* copper (Fm-3m), freestanding 0.88-nm-thick (110)-oriented thin film, thickness 7 ML, temperature 300 K, current direction [1-10]: PBEsol on rescaled r2SCAN geometries (remark: not checked against measurements) ballistic conductance per unit width G/W 14.0 G₀/nm, ballistic conductance per unit cross-sectional area 1.23 ×10¹⁵ S/m², ballistic conductance per area normalized to the bulk value 1.04, fraction of bulk conductivity at the same constant scattering time 1.01
* freestanding (011)-oriented Hf0.5Zr0.5O2 thin film 8 cation layers thick, cut from the ferroelectric orthorhombic Pca2_1 phase, polar axis c, Hf and Zr in alternate planes, at -1.5% biaxial strain, with 1 × (OH⁻ added on the positive face and H⁺ added on the negative face) per 36 Å² cell: LDA on r2SCAN+rVV10 geometries (remark: not checked against measurements; rough, as the bare film leaves this phase) H2O adsorption energy per pair of charges placed on the faces, relative to the clean slab (negative if exothermic) -1.179 eV
* gaseous SnCl3(OSiMe3)⁻, doublet, anion of: trichloro(trimethylsiloxo)tin: ωB97X-D3(BJ) Hirshfeld charge on Sn 0.43 e, algebraically smallest Hirshfeld charge of an individual chlorine atom -0.36 e, maximum Hirshfeld partial charge among the Cl atoms -0.30 e, Hirshfeld charge on the trimethylsiloxo ligand -0.44 e, Hirshfeld ρs(Sn) 0.45, minimum Cl atomic spin population (Hirshfeld) 0.09
* N at the Σ9 (114)[1-10] symmetric tilt grain boundary in fcc Rh, one solute atom per 1.23 nm²: PBEsol (remark: only its sign in r2SCAN was checked against measurements; the fracture surfaces are metastable) Rice-Wang ΔW_sep per solute, most favorable free-surface site on either side of the fracture (< 0 embrittling) -1.42 eV
* anosovite-type tantalum(V) nitride, interstitial molybdenum (Mo(i)): DD-RSH-CAM (remark: a lower state may be missing; a further charge may be stable; this method missed its lab check) highest stable charge state 6 e, minimum stable charge state 0.00 e
* Ti(CH3)_ads → Ti(CH2)_ads + H_ads on silicon-terminated TiSi2(111) with the C54 structure: r2SCAN+rVV10//rev-vdW-DF2 (remark: the same calculation in rev-vdW-DF2 missed its lab check; the barrier may be too low, as DFT didn't follow the whole path) forward barrier Ea,fwd, referenced to the adsorbed reactant 1.31 eV
* InGaZnO4 (amorphous), O atom (bonded to 3 Ga; 3.82 Å from the defect) at an O vacancy (charge 0; the missing O was bonded to 2 In and 1 Zn; nearest metals In at 1.8 Å, In at 1.8 Å, Zn at 2.9 Å, Zn at 3.4 Å and Ga at 3.6 Å): r2SCAN (remark: such values missed their lab check; a learned potential made the glass) oxygen-17 quadrupolar coupling C_Q 5.84 MHz, η (EFG) 0.55
* CH3NHCH2 on Al/Co-terminated CoAl(110): rev-vdW-DF2 Bader charge on the adsorbate (net) -0.53 e, work function change upon adsorption at one adsorbate per 0.91 nm² -1.02 eV, highest harmonic wavenumber of the adsorbate 3328 1/cm
* a-HfO2 (6.7 OH/nm²), reaction C3H9OSi* + H* → C3H10OSi at a full inhibitor layer of hexamethyldisilazane (bound by SiMe3(NHSiMe3) + H* → SiC3H9* + SiC3H11N; 2.5 per nm²), 1.19 nm² surface unit cell: r2SCAN+rVV10 (remark: one patch of a glass that a learned potential made) Bader net atomic charge of the reacting Hf at the saddle point 2.73 e, Bader net atomic charge of the reacting H at the saddle point 0.64 e
* otherwise hydrogen-covered silicon (110) surface, reaction SnH4(g) → SnH3* + H* (dissociative adsorption) at two bonded surface atoms (bare Si and bare Si), surface cell area 1.25 nm²: transition-state theory on RPBE//r2SCAN+rVV10 (remark: r2SCAN+rVV10 missed its lab check on barriers) decadic logarithm of the rate per available site in 1/s, from the gas phase over the barrier, at 1 Torr and 400 °C 1.1, decadic logarithm of the rate per available site in 1/s, from the gas phase over the barrier, at 1 Torr and 600 °C 1.4, decadic logarithm of the rate per available site in 1/s, from the gas phase over the barrier, at 1 Torr and 800 °C 1.6, decadic logarithm of the rate per available site in 1/s, from the gas phase over the barrier, at 1 Torr and 1000 °C 1.8
* amorphous In-Ga-Zn-O (In:Ga:Zn = 1:3:2), O atom (bonded to 1 In, 1 Ga and 1 Zn; 2.88 Å from the defect) at an O vacancy holding one H (charge -1; as H on metal; the missing O was bonded to 2 Ga and 1 Zn; nearest metals Zn at 1.9 Å, Ga at 2.0 Å, Ga at 2.7 Å, Ga at 3.2 Å and In at 3.4 Å): r2SCAN (remark: not checked against measurements; a learned potential made the glass; metals trap two of the electrons, and in HSE06 such forms are almost never as stable as charge +1; without the cell's charged background, about 0.2 eV higher per unit of positive charge; with the core hole its sign may differ) initial-state O 1s core-level binding energy shift relative to the O average in the defect-free film -0.37 eV, initial-state oxygen 1s core-electron binding energy minus that of the same atom without the defect -0.31 eV
* hydroxylated monoclinic ZrO2 (-111) surface with a bridging OH density of 4.5 nm⁻², MoO2Cl2 adsorbed on a full inhibitor layer of (dimethylamino)trimethylsilane (bound by SiMe3(NMe2) + H* → SiC3H9* + C2H7N; 3.0 per nm²), less one molecule per cell,, 1.33 nm² surface unit cell: HSE06-D3(BJ)//r2SCAN+rVV10 (remark: not checked against measurements; includes a rearrangement of the surface) molecular E_ads, negative for exothermic adsorption -2.25 eV
* Lu3Ni7B2 (P63/mmc), r2SCAN structure: HSE06 + Boltzmann transport with a constant mean free path (remark: not checked against measurements) relative resistivity change in a transverse magnetic field (orbital effect, averaged over three axes, B times mean free path of 100 T nm) 1.6 %, relative resistivity change in a transverse magnetic field (orbital effect, averaged over three axes, B times mean free path of 1000 T nm) 46 %, orbital Δρ/ρ (B ∥ I, three-axis average, Bℓ = 100 T nm) 0.67 %, orbital Δρ/ρ (B ∥ I, three-axis average, Bℓ = 1000 T nm) 13 %
* bare Mo(110) slab, H2O adsorbed on a full inhibitor layer of butanal (bound by butanal → C4H7O* + ½ H2; 5.9 per nm²), 1.54 nm² surface unit cell: rev-vdW-DF2//r2SCAN+rVV10 (remark: r2SCAN+rVV10 missed its lab check on layers' densities and losses; the reference surface relaxed to a lower form) molecular E_ads, negative for exothermic adsorption -0.07 eV
* bare wurtzite ZnO(10-10), ordered monolayer of the thiol C4H10S (R-SH → RS* + H*, R = butyl, H* on a surface anion), 1-molecule cell, 2.98 molecules/nm²: rev-vdW-DF2 number of tail bonds in the gauche conformation 0 per cell, mean number of surface anchoring bonds 2 per molecule, mean bonding distance between sulfur in the molecule and zinc in the surface 2.40 angstrom
* (0001) face of beta-Si3N4 bearing 6.0 NH2 and 6.0 NH species per square nanometre, surface N atom (bonded to H and Si, and to Si of the adsorbate; donating an H bond to N; level with the adsorbate-free surface's top heavy atom) beside the adsorbed product of the step N-H* + Si(OEt)4 → N-Si(OEt)3* + EtOH, surface coverage 0.67 nm⁻²: PBEsol ΔSCF on r2SCAN+rVV10 geometries (remark: its lab check passed, but had no case like this; the product may have lower forms) N 1s binding energy (referenced to the vacuum level of the adsorbate-free surface, calibrated to one measured line) 401.52 eV, XPS chemical shift of N 1s from the substrate component 0.97 eV
* bare Co(0001), ordered monolayer of the thiol C2H6S (R-SH → RS* + ½ H2, R = ethyl), 5.44 molecules per nm², 2 per cell: BEEF-vdW on rev-vdW-DF2 geometries (remark: this kind of calculation missed its lab check; such changes were mostly too negative) ΔWF upon coating -1.57 eV
* amorphous In-Ga-Zn oxide (In:Ga:Zn = 2:1:1), O atom (bonded to 3 In and 1 Ga; 3.51 Å from the defect) at interstitial H (charge -1; as a hydroxyl; nearest metals Ga at 2.5 Å, Ga at 2.6 Å, In at 2.8 Å, Ga at 3.1 Å and Ga at 3.1 Å): r2SCAN (remark: such values missed their lab check; a learned potential made the glass; it may ionize in a larger cell; metals trap two of the electrons, and in HSE06 such forms are almost never as stable as charge +1; includes a lasting rearrangement of the glass) oxygen-17 quadrupolar coupling C_Q 3.16 MHz, η (EFG) 0.85
* the gas-phase dissociative ionization e⁻ + LaOCl → LaCl + O⁺ + 2 e⁻: ωB97M-V//ωB97X-D3(BJ) (remark: not checked against measurements; a ground state's spin is unsure; spin-contaminated) 0 K thermochemical limit for the reaction 21.40 eV
* Al (Fm-3m), cleavage through a sheet of interstitial C in the (111) plane, 3.63 C per nm² or 1 per 4 primitive cells of the plane, neutral cell, cut between atomic planes 2.30 Å apart: RPBE on rescaled r2SCAN geometries (remark: not checked against measurements) relaxed ΔW_sep per C atom (bulk-to-surface E_seg, negative if embrittling) -0.28 eV, relative change in relaxed W_sep vs. the pure crystal -10.4 %, relaxed cleavage energy (sum over both faces) 1.356 J/m2
* wurtzite GaN with In on 8.33% of the cation sites, (0001) film at -3% biaxial strain, one quasi-random Ga44In4N48 cell: PBEsol (remark: not checked against measurements) piezoelectric coupling coefficient kt^2 0.6 %
* second transition state in the aqueous cleavage of the Si-N bond of Si(OH)3-NH2 (a cluster model of silicon nitride) by water (helped by ethylenediamine), 3 further explicit waters, etchant at 1 mol/L, associative path; at this point: H transfer: B3LYP-D4/C-PCM r(Si–N_leaving) 2.020 angstrom, magnitude of the imaginary wavenumber 775 1/cm
* wurtzite Al0.67Sc0.33N with 2.08% Y on the cation sublattice, zero stress, single Al31Sc16YN48 SQS, monodomain state: r2SCAN+rVV10 clamped-ion piezoelectric constant e33 -0.50 C m⁻², e33, ionic part 3.06 C m⁻², C33 at fixed internal atomic coordinates 358 GPa
* one Ar atom on free-standing monolayer h-BN with a ten-atom hole (two fused rings) whose 8 rim atoms each carry one H, the relaxed defect's two sides differ, and one is called the upper: RPBE-D3(0) on r2SCAN+rVV10 geometries (remark: r2SCAN+rVV10 missed its lab check on the few such cases measured; partly strain, at r2SCAN+rVV10's lattice constant) saddle-point energy for passage through the sheet, referenced to the gas phase 0.036 eV, barrier to pass through the sheet from its physisorption well on the upper side 0.13 eV
* 3C-silicon carbide (F-43m), chromium atom occupying a silicon lattice site (Cr(Si)), 1×10^20 uncharged defects per cm³, each with 2 unpaired electrons: r2SCAN + T-matrix and Boltzmann transport (remark: this method missed its lab check; leaves out scattering by the defect's spin or reorientation; may not be converged in the phonon mesh) lattice thermal conductivity reduction at 300 K 43 %, defect-induced thermal resistivity at 300 K 1.5 m K/kW
* a shorted capacitor of polar (Pca21) Hf0.5Zr0.5O2 (001) between Mo(110) electrodes, 8 cation planes thick, ordered alloy, bcc Mo strained to fit the film, abrupt single-domain model, polarization counted from cubic fluorite, with 1/2 O removed and 1/2 F added for each outermost cation at its top interface, polarized away from the top interface: PBEsol on r2SCAN+rVV10 geometries (remark: not checked against measurements) electric field across the film thickness (negative when opposing the polarisation) -0.6 MV/cm
* gaseous YCl3(SMe2)⁻, doublet, in loosely held pieces, anion of: trichloro(dimethyl sulfide)yttrium: ωB97X-D3(BJ) Hirshfeld charge on Y 0.45 e, net charge on each Cl atom from Hirshfeld population analysis -0.38 e, Hirshfeld ρs(Y) 0.05, minimum Cl atomic spin population (Hirshfeld) 0.00, most positive spin population of an individual chlorine atom from Hirshfeld analysis 0.01
* the gas-phase reaction GeCl4(PH3) → GeCl4 + PH3: CCSD(T)//PBE0-D3(BJ) (remark: not checked against measurements; a ligand is only loosely held) ΔH_diss(298 K) of the bond 2.8 kJ mol⁻¹
* tungsten carbide (P-6m2), ruthenium diffusing by the vacancy mechanism, substituting for W, as a complex with a vacant W site: r2SCAN (remark: not checked against measurements; activation energies built on it missed their lab check) Em in the (001) plane 4.23 eV, upper bound on the 3D migration barrier 4.28 eV, E_saddle,max (solute hops) − E_min (solute–vacancy pair) 4.23 eV
* molecular O2 interstitial defect in amorphous InZnO (In/Zn = 1/3), at a site beside a void where it rests at charge 0 as a triplet O2 molecule, with O bonded to Zn at 2.23 Å, and O bonded to In at 2.48 Å: r2SCAN (remark: a learned potential made the glass; not checked against measurements, and a related check on crystals missed; one site in one model; in a larger cell the conduction band may take its electrons) E_CBM - E(0/2−) 0.39 eV, E_CBM - E(−/2−) -0.09 eV
* gaseous SiH2MeCl⁻, doublet, anion of: chloro(methyl)silane: ωB97X-D3(BJ) (remark: the ion is at best metastable) Hirshfeld charge on Si 0.02 e, lowest Hirshfeld charge on a terminal H atom bonded to the central Si -0.16 e, most positive charge from Hirshfeld population analysis for a terminal hydrogen attached to the silicon centre -0.12 e, methyl ligand charge (Hirshfeld) -0.22 e, Hirshfeld charge on Cl -0.52 e, Hirshfeld ρs(Si) 0.65
* monoclinic (P21/c) ZrO2 with Mg on 3.12% of the cation sites and compensating vacancies on 1.56% of the O sites, clamped to the polar phase's (001) plane at +3% biaxial strain, in its own lowest orientation, one quasi-random Zr31MgO63 cell: r2SCAN (remark: not checked against measurements) calculated band gap (counting any defect levels) 4.06 eV